Computed values

We ran GGA-PBEsol on Ge2STe (space group R3m) (+1.5% biaxial strain in the (0001) plane, other dimensions held) and found that its avg. NN distance r<sub>NN</sub> is 2.723 angstrom, its minimum distance from Te to its nearest neighbors is 2.825 angstrom and its first-shell Te bond distance (max.) is 3.087 angstrom.
We ran HSE06+D3(BJ) on C<sub>5</sub>H<sub>4</sub>N<sub>2</sub>Se<sub>2</sub> (space group P2<sub>1</sub>/m) (pressurized to 1.5 GPa) and found that its mean atomic volume is 10.9 Å³/atom.
We ran MEAM (force field) on the Pt-Cu compound Pt<sub>5</sub>Cu (space group Cmmm) (remark: without LO-TO splitting) and found that its highest-frequency Γ mode without LO–TO splitting is 190 cm-1.
We ran r²SCAN on ordered AuMg<sub>0.5</sub>Zn<sub>0.5</sub> (space group P4/mmm) (at the lattice parameters of Au<sub>2</sub>AgZn) and found that its avg. NN distance r<sub>NN</sub> is 2.799 angstrom and its average Mg-site bond length (12 nearest neighbors) is 2.894 angstrom.
We ran vdW-DF-cx on the Hf-Mo-Ru compound Hf<sub>5</sub>MoRu<sub>4</sub> (space group P4/mmm) and found that its calculated VBM–CBM gap is 0.00 eV.
When Ge1 Hf3 Si2 Ti3 (space group P-62m) is calculated with GGA-PBEsol, the formation enthalpy is -0.78 eV/atom.
We ran MS2 on Ba1 O6 Os1 Sb1 (space group P312) (remark: doubtful: it includes the strain energy of another functional's geometry) and found that its formation enthalpy is -1.69 eV/atom.
We ran GGA-PBEsol on Hf<sub>2</sub>O<sub>3</sub> (hafnium sesquioxide) (space group C2/m) and found that its calculated VBM–CBM gap is 0.00 eV.